First-principles data

1. AgAuMg₂ [P4/mmm, tetragonal], neutral vacant magnesium site (Va_{Mg}), 32-atom supercell: r2SCAN DOS within ~0.4 eV of EF 0.272 states/eV per atom
2. ordered AuIn₀.₅Al₁.₅ [P-4m2, tetragonal], germanium substituting for indium (Ge_{In}), sublattice concentration 1/4: r2SCAN DOS within ~0.4 eV of EF 0.268 states/eV per atom
3. 2H-NbS2 [P63/mmc], Pd substituting for Nb, 1 in 8: r2SCAN+D3(BJ) (remark: doubtful: the cells may differ in a second way, such as a distortion that only some of them made, so their differences needn't come from the stated change) DOS within ~0.4 eV of EF 0.461 states/eV per atom
4. RuRhPt2Co2Al6 [I4mm]: PBEsol DOS within ~0.4 eV of EF 0.362 states/eV per atom, spin polarization ratio near the Fermi energy 4.76 %, highest spin magnetic moment among all atomic sites 0.423 Bohr magnetons, E_mix (ref. RuPtCoAl₃ and RhPtCoAl₃, both P4mm) -11.12 meV per atom
5. Hf2MoN3 [P-6m2]: PBEsol DOS within ~0.4 eV of EF 0.531 states/eV per atom
6. SrMgCu2 [P63/mmc], neutral Cu vacancy, 32-atom cell: r2SCAN DOS within ~0.4 eV of EF 0.469 states/eV per atom
7. BaAg2Al [P63/mmc]: r2SCAN-L DOS within ~0.4 eV of EF 0.555 states/eV per atom
8. NiMnCuGeO₆ [R3, rhombohedral]: AM05 (remark: not the ground state) DOS within ~0.4 eV of EF 0.484 states/eV per atom, spin polarization ratio near the Fermi energy 33.96 %, highest spin magnetic moment among all atomic sites 2.569 Bohr magnetons
9. CuLa₃ [Imm2, orthorhombic]: PBEsol DOS within ~0.4 eV of EF 1.192 states/eV per atom
10. Ag₃PdHf₂ [P4mm, tetragonal], platinum substituting for palladium (Pt_{Pd}), sublattice concentration 1/4: r2SCAN DOS within ~0.4 eV of EF 0.381 states/eV per atom
11. Ba2Ag3In4Ga [C222], Pb substituting for In (site 3 of 3), 1 in 12: r2SCAN DOS within ~0.4 eV of EF 0.508 states/eV per atom
12. PtSe [P6₃/mmc, hexagonal]: HSE06 DOS within ~0.4 eV of EF 0.442 states/eV per atom
13. Pd₂Ti [I4/mmm, tetragonal], gold substituting for titanium (Au_{Ti}), 20% Au substitution: PBEsol DOS within ~0.4 eV of EF 0.636 states/eV per atom
14. TaYN₂ [R-3m, rhombohedral], lutetium substituting for yttrium (Lu_{Y}), sublattice concentration 1/7: rev-vdW-DF2 DOS within ~0.4 eV of EF 0.331 states/eV per atom
15. La2Pt3InSi4 [P-4m2]: PBEsol DOS within ~0.4 eV of EF 0.313 states/eV per atom
16. In₉Ir₂Ba [P6/mmm, hexagonal]: HSE06 DOS within ~0.4 eV of EF 0.175 states/eV per atom
17. diplatinum silicide [P31m, trigonal], ruthenium substituting for platinum (Ru_{Pt}) (11-fold site), sublattice concentration 1/18: r2SCAN DOS within ~0.4 eV of EF 0.252 states/eV per atom
18. Al₅PdRh₄ [P4/mmm, tetragonal]: rev-vdW-DF2 DOS within ~0.4 eV of EF 0.306 states/eV per atom
19. SnAg₂AsSe₄ [P1, triclinic]: r2SCAN+D3(BJ)-ATM (remark: doubtful: the cell's symmetry or starting geometry may have kept it from a lower structure) DOS within ~0.4 eV of EF 0.378 states/eV per atom
20. AlCu₂Rh₂Ti₃ [Pmm2, orthorhombic]: SCAN DOS within ~0.4 eV of EF 0.833 states/eV per atom
21. IrTi₃O [Cmcm, orthorhombic], (110) surface, 11.4 Å thick film: HSE12s DOS within ~0.4 eV of EF 0.499 states/eV per atom
22. Ni₃Mn₂Ge [R-3m, rhombohedral], antimony substituting for germanium (Sb_{Ge}), sublattice concentration 1/4: GAM DOS within ~0.4 eV of EF 0.626 states/eV per atom, spin polarization ratio near the Fermi energy -30.84 %, M_tot per cell 37.07 Bohr magnetons, highest spin magnetic moment among all atomic sites 3.952 Bohr magnetons
23. Zn₃SrSb₃ [R-3, rhombohedral], neutral zinc interstitial (Znᵢ), 28-atom supercell: r2SCAN+D3(BJ) DOS within ~0.4 eV of EF 0.219 states/eV per atom
24. SnAuPt₄ [P2₁/m, monoclinic]: HSE06 DOS within ~0.4 eV of EF 0.367 states/eV per atom